PBEsol predicts that the Fe_Ir defect in CaIr2Ge2 (#139) (site fraction 1/10) has a density of states within about 0.4 eV of the Fermi energy of 0.357 states/eV per atom.
r2SCAN predicts that ZnAg (#227) has a density of states within about 0.4 eV of the Fermi energy of 0.251 states/eV per atom.